formula, symmetry, method, result, experiment
Ag₂Li₂SiTe₄, "Ccce, No. 68", r2SCAN, calculated smallest direct gap 1.60 eV, -
NaTl2ScBr6, Fm-3m, HSE06, calculated smallest direct gap 4.38 eV, -
Mn₃Ba₂As₄, "Cmmm, No. 65", HSE06, calculated smallest direct gap 0.37 eV, -
Ga₂Ba₃N₄, "Pnna, No. 52", HSE06, calculated smallest direct gap 2.78 eV; ρ_calc 6.19 g cm⁻³; formation energy ΔEcp relative to the most competing phases -21 meV/atom, "density = 6.148 g/cm³ (orthorhombic, calculated from X-ray cell)"
Cs₂TeO₃, "P321, No. 150", HSE06, calculated smallest direct gap 4.87 eV, -
HBr2, P-1, HSE06, calculated smallest direct gap 3.43 eV, -
InKF₃, "Fm3̄m, No. 225", r2SCAN, calculated smallest direct gap 2.93 eV, -
CuGaGeS4, I-4, HSEsol, calculated smallest direct gap 2.90 eV; ρ_calc 4.04 g cm⁻³; formation energy ΔEcp relative to the most competing phases 5 meV/atom, "CuGaGeS4 (tetragonal): density = 3.88 g/cm³ (calculated from lattice parameters, X-ray)"
CaSrSi₂N₄, "Pc, No. 7", r2SCAN, calculated smallest direct gap 3.68 eV, -
Cu₃PS₄, "P4̄3m, No. 215", r²SCANh, calculated smallest direct gap 1.26 eV; ρ_calc 4.22 g cm⁻³; formation energy ΔEcp relative to the most competing phases 44 meV/atom, -
TaLaCs₄P₄, "I222, No. 23", HSE06, calculated smallest direct gap 1.29 eV, -
Pb₃Cs₅F₁₅, "P6₃mc, No. 186", HSE06, calculated smallest direct gap 3.28 eV, -
Te₆BrCl₂, "Cm, No. 8", r²SCAN+rVV10, calculated smallest direct gap 0.83 eV, -
CaY2ZrO6, Ibca, HSE06, calculated smallest direct gap 5.32 eV, -
IrTeCl, "P6₃/mmc, No. 194", HSE06, calculated smallest direct gap 2.49 eV, -
LaCa₃As₃, "R3c, No. 161", r2SCAN, calculated smallest direct gap 1.38 eV, -